* Ru6V5Ge (P2/m): r2SCAN C11 407 GPa, C12 181 GPa, C13 180 GPa, C22 417 GPa, C23 184 GPa, C33 420 GPa
* PtTi3N (Pm-3m): r2SCAN C11 413 GPa, C12 119 GPa, C44 94.7 GPa
* AlZn6CuBa2 (R-3m): r2SCAN C11 92.8 GPa, C12 44.5 GPa, C13 33.6 GPa, C33 85.7 GPa, C44 30.5 GPa, C14 -8.2 GPa
* SbSe2 (C2/m): r²SCAN+rVV10 C44 14.3 GPa, C55 14.0 GPa, C66 11.4 GPa, C15 9.7 GPa, C25 2.4 GPa, C35 11.0 GPa
* Pb2CaO2Cl2 (C2/m): r²SCAN+rVV10 C11 80.2 GPa, C12 27.8 GPa, C13 13.9 GPa, C22 69.0 GPa, C23 19.5 GPa, C33 40.4 GPa
* PdNi2As (Cmcm): r2SCAN C44 25.6 GPa, C55 79.0 GPa, C66 56.5 GPa
* AlAg2PdY4 (R-3m): r2SCAN C11 116 GPa, C12 63.1 GPa, C13 48.4 GPa, C33 131 GPa, C44 31.2 GPa, C14 -5.6 GPa
* YbLaSe3 (Cmcm): r²SCAN+rVV10 C11 125 GPa, C12 39.6 GPa, C13 38.6 GPa, C22 76.0 GPa, C23 58.8 GPa, C33 108 GPa
* Au2Y2Si3 (Cmcm): r2SCAN C11 171 GPa, C12 66.3 GPa, C13 86.7 GPa, C22 207 GPa, C23 77.7 GPa, C33 202 GPa
* Na2TeBr6 (R-3): r²SCAN+rVV10 C11 29.9 GPa, C12 9.7 GPa, C13 7.5 GPa, C33 18.8 GPa, C44 6.3 GPa, C14 0.0 GPa
* NiTiSrAs2 (I-4m2): r2SCAN C11 133 GPa, C12 47.8 GPa, C13 48.3 GPa, C33 93.2 GPa, C44 22.9 GPa, C66 39.7 GPa
* In2Zr2Hf3 (C2/m): r2SCAN C46 -2.4 GPa
* SnGa2CaO6 (R-3): r2SCAN C11 298 GPa, C12 110 GPa, C13 50.1 GPa, C33 151 GPa, C44 38.2 GPa, C14 -0.6 GPa
* PdRuTi2Sb2 (I-42d): r2SCAN C11 210 GPa, C12 112 GPa, C13 113 GPa, C33 215 GPa, C44 62.5 GPa, C66 59.6 GPa
* ordered Mg0.75Zn0.25S (P-43m): r2SCAN C11 81.7 GPa, C12 55.0 GPa, C44 34.4 GPa
* FePS (P21/c): r2SCAN C11 385 GPa, C12 54.1 GPa, C13 59.7 GPa, C22 441 GPa, C23 43.4 GPa, C33 397 GPa